Computed values

lone titanium adatom on monolayer WS2 | rev-vdW-DF2 (remark: the same calculation in r2SCAN+rVV10 missed its lab check on barriers; a closer site of lower spin may have been missed; the adatom is metastable, as it's lower once it enters or rearranges the surface; it may sink or react before it hops) | surface migration energy by the hopping mechanism, easiest direction 0.567 eV
amorphous Ga-Zn oxide (Ga:Zn = 1:1), Ga atom (bonded to 5 O; to 4 O without the defect; 2.64 Å from the defect) at interstitial H (charge -1; as a hydroxyl; nearest metals Zn at 2.5 Å, Ga at 2.6 Å, Ga at 2.6 Å, Zn at 2.7 Å and Zn at 2.9 Å) | r2SCAN (remark: not checked against measurements; a learned potential made the glass; metals trap two of the electrons; without the cell's charged background, about 0.2 eV higher per unit of positive charge; with the core hole its sign may differ) | initial-state chemical shift of the Ga 1s binding energy from its mean in the defect-free film 0.09 eV | Ga 1s binding energy shift in the initial-state approximation, relative to the same atom without the defect -0.30 eV
loss of H⁺ from the neutral complex [La(C6H5O7)(H2O)6] to give [La(C6H5O7)(OH)(H2O)5]⁻ in water, ligand, in any protonation state: citrate | ωB97M-V/C-PCM//B3LYP-D4 with no outer waters and a literature proton hydration energy (remark: the same calculation in ωB97M-V/SMD missed its lab check) | −log Ka at 25 °C 15.0
aqueous Si-N scission with OH⁻ as the etching species (SiF3-N(CH3)2 cluster for SiCN), 3 additional explicit water molecules, 1 M etchant, associative mechanism | ωB97M-V/C-PCM//B3LYP-D4 (remark: this method missed its lab check; ωB97M-V's Si-N barriers are far below those from measured etch rates) | Gibbs energy of activation at 25 °C taken as the largest increase from the reactants or any preceding minimum 46.7 kJ/mol | log10 of the per-bond transition state theory rate in s⁻¹ at 25 °C in 1 M etchant 4.6
In-Zn-O in the amorphous phase (In:Zn at. ratio 2:1), O atom (bonded to 3 In and 1 Zn at 2.10 to 2.23 Å), quenched structure 3, no defects | r2SCAN (remark: such values missed their lab check; a learned potential made the glass) | NQCC C_Q for ¹⁷O -2.15 MHz | quadrupole asymmetry parameter η 0.47
orthorhombic-phase Hf0.5Zr0.5O2 with TiN(111) top and bottom electrodes, F on O's site (1.1 Å outside the electrode's outer plane that the polarization points towards; nearest its centre are F at 0.0 Å, Zr at 2.2 Å and Ti at 2.2 Å) in a stack | PBEsol on r2SCAN geometries (remark: atoms' shifts narrowly missed their lab check; one small model of the interface; includes a wider rearrangement of the stack; atoms move off their sites; the stack's own moments are left out) | defect-induced initial-state O 1s core-level shift for one atom 3.1 Å from the defect center 0.08 eV | defect-induced initial-state Zr 3d core-level shift for one atom 3.3 Å from the defect center -0.35 eV | defect-induced initial-state O 1s core-level shift for one atom 3.4 Å from the defect center -0.02 eV | defect-induced initial-state Ti 2p core-level shift for one atom 3.5 Å from the defect center -0.19 eV
cleavage of the Si-N bond in Si(NH2)3-NHSiH3 (Si3N4 cluster model) by aqueous HF in the presence of H3PO4, associative mechanism, 3 additional explicit waters, preformed etchant complex at 1 mol/L | ωB97M-V/C-PCM//B3LYP-D4 (remark: this method missed its lab check; the change with temperature is unreliable; probably overstates the barrier, as another protonated group would leave first; a deeper minimum may come first, from which it would be higher; ωB97M-V's Si-N barriers are far below those from measured etch rates) | common logarithm of the transition-state theory (TST) rate per bond per second with 1 molar pre-associated etchant at 80 °C 3.0 | common logarithm of the transition-state theory (TST) rate per bond per second with 1 molar pre-associated etchant at 160 °C 4.9
thermal ALD of W on W(110) from WOF4, then CH3CH2I, then H2, doses: 10 Pa for 2 s then 100 Pa for 10 s then 100 Pa for 10 s, with 5 s purges | a mean-field microkinetic model on r2SCAN+rVV10//rev-vdW-DF2 (worse than guessing on published processes) (remark: this model missed its lab check; saturation is unsure, as dense layers rebuild the surface; no growth of W, with solid WC favoured; that may be false, as this functional puts deposition too far uphill) | net W loading per cycle at T = 100 °C 0.00 atoms/nm² | net W loading per cycle at T = 300 °C 0.00 atoms/nm² | net W loading per cycle at T = 400 °C 0.00 atoms/nm²
2H-AlN, Zn-Y pair (Zn_Al–Y_Al), charge +1, spin 1, about C1 symmetry, nucleus: Al with 4 N at 1.87 to 1.91 Å, 4.34 Å from the atom with the most spin | r2SCAN on HSE06 geometries | quadrupole coupling constant CQ(²⁷Al) 4.50 MHz | Voronoi atomic spin population ρ -0.003 electrons
cubic diamond (C), Be-Al pair (Be_C–Al_C), charge +1, spin 1, about C3v symmetry, nucleus: C with 4 C at 1.53 to 1.55 Å, 2.42 Å from the atom with the most spin, mean of 3 alike | r2SCAN on HSE06 geometries | Voronoi atomic spin population ρ 0.028 electrons
NbC in Fm-3m, boron trapped by the carbon vacancy, B with 6 Nb neighbors, incl. vacancy formation, μ_B from α-B, μ_C from elemental C | r2SCAN+rVV10 on rescaled r2SCAN geometries (remark: not checked against measurements; the defect's cell may have distorted, which slightly raises its energy) | heat of solution without zero-point correction 0.19 eV
SiH3Cl* → SiH3* + Cl* on NiSi2(111), Si-terminated, 1.7 PF3 nm⁻² precoverage, A = 1.15 nm² | RPBE//rev-vdW-DF2 (remark: any barrier to entering the layer is left out; only an estimate, as no saddle converged) | transition-state energy referenced to the vapor-phase reactant 0.84 eV
otherwise H-covered Si(001)-2×1 with rebonded SB steps, reaction Ge2H6(g) → Ge2H5* + H* (dissociative adsorption) at the two atoms of the upper terrace's last dimer (bare Si and bare Si), 4.73 nm² cell | HSE06-D3(BJ)//r2SCAN+rVV10 (remark: r2SCAN+rVV10 missed its lab check on barriers) | ΔE‡ (from the adsorbed state) 0.15 eV | transition state energy with respect to the isolated reactants -0.38 eV | ΔE‡_rev 2.34 eV | overall activation energy, largest rise from any state to a later one 0.15 eV
reaction acac* → CH3C(CH)O* + CH3CO* on Al-terminated NiAl(100), acac: acetylacetonate | rev-vdW-DF2 (remark: this method missed its lab check; the barrier may be too low, as DFT didn't follow the whole path) | ETS − EIS, with the adsorbed reactant as initial state 0.42 eV
metathesis reaction WCl5 + Al(C2H5)3 → W(C2H5)Cl4 + Al(C2H5)2Cl in the gas phase | r2SCAN-D4//ωB97X-D3(BJ) (remark: not checked against measurements; strong spin-orbit coupling is left out) | ΔrH(298 K) -94.3 kJ/mol
NH2/NH-terminated β-Si3N4(0001) (6.0 NH2 nm⁻², 6.0 NH nm⁻²), band of the N-H stretch of hydrogen-bonded NH2 bonded to Hf and Si (one mode per cell) at the reacting site before the step N-HfCl3* + NH3 → N-HfCl2(NH2)* + HCl (earlier: HfCl4 binds at N-H and loses Cl as HCl), simulation cell of 1.5 nm² | rev-vdW-DF2 | bond length averaged over the stretching bonds 1.036 Å
c-BAs, Ti-for-B substitution, spin state with total moment 0 μB for defect charge +1 and 1 μB for defect charge 0, metastable form of the defect at charge +1 | HSE06 (remark: such values missed their lab check) | spectral width of the emission at T = 0 K (e⁻ capture, initial q = +1) 0.08 eV | free-to-bound emission linewidth at 0 K (hole capture in charge state 0) 0.08 eV
magnesium- and molybdenum-codoped wurtzite GaN, with 37.5% and 12.5% of cation sites occupied, respectively, unstressed, disorder represented by a single Ga24Mg18Mo6N48 quasirandom cell | r2SCAN (remark: not checked against measurements) | lattice parameter a 3.299 Å | lattice constant c 5.213 Å
SiH3CH3 on NiSi(111) with mixed Ni/Si termination and an iPr-dad precoverage of 0.6 per nm², 1.54 nm² cell, iPr-dad: 1,4-diisopropyl-1,4-diazabutadiene | rev-vdW-DF2 (remark: an adsorbed state may be short-lived) | internal C-H bond length of the adsorbate 1.10 Å | internal C-Si bond length of the adsorbate 1.88 Å | r_max(Si–H), adsorbate-internal bonds 1.51 Å
fluorine incorporated in place of oxygen in an amorphous oxide of In, Ga and Zn in the atomic ratio 3:1:1 | HSE06 (remark: a learned potential made the glass; not checked against measurements; a lower hop is often missed; one hop doesn't show how mobile it is) | standard deviation over sites of the lowest single-hop barrier for F migration, charge +1 0.70 eV
SiClCH3* → SiCH3* + Cl* on the Mo/Si-terminated (110) surface of tetragonal MoSi2 | harmonic transition-state theory on r2SCAN+rVV10//rev-vdW-DF2 (remark: the same calculation in rev-vdW-DF2 missed its lab check on barriers) | log10 k_fwd (s⁻¹) at 200 °C 12.3 | log10 k_fwd (s⁻¹) at 300 °C 12.3 | log10 k_fwd (s⁻¹) at 400 °C 12.4 | log10 of the backward rate constant in site⁻¹ s⁻¹ at 300 °C and unit coverages 9.0
reaction Pt(MeCp)(CH3)3(g) + 9 (CH3)2NNH2(g) → Pt(s) + 9 CH3NCH2(g) + 9 HCN(g) + 17 H2(g) | ωB97M(2) with measured sublimation enthalpies (remark: the same calculation in ωB97M-V missed its lab check) | ΔH_rxn(298 K) 11.31 eV
joint attack of aqueous H3PO4 and H3O⁺ on cluster-modeled low-k organosilicate (Si(OSiH3)2(CH3)-OSiH3) with Si-O bond rupture, extra explicit H2O: 3, etchant: 1 mol/L, preassociated, pathway: direct, no adduct | PBE0-D3(BJ)/SMD//B3LYP-D4 (remark: this method missed its lab check) | Gibbs free energy of the reactant complex relative to the separated reactants at 25 °C 29.4 kJ/mol | ΔG(separated reactants → TS, 25 °C) for concerted Si–O bond formation and cleavage with 2 H transfers 80.0 kJ/mol | Gibbs energy ΔG of the post-reactive complex relative to the reactants at infinite separation (25 °C) 30.3 kJ/mol
ordered Hf0.5Zr0.5O2 in Pc, Y-Al pair (Y_Hf–Al_Zr), polar orthorhombic phase, Hf and Zr in alternate (001) planes, charge 0, atom: O with 1 O at 1.51 Å, 1 Al at 2.08 Å, 1 Zr at 2.18 Å and 1 Y at 2.39 Å, 2.1 Å from the defect | HSE06 ΔSCF on r2SCAN geometries (remark: such values missed their lab check) | O 1s core-level shift relative to the same site in the perfect crystal 2.81 eV | O 1s BE shift referenced to the mean over O sites in the pristine host 2.57 eV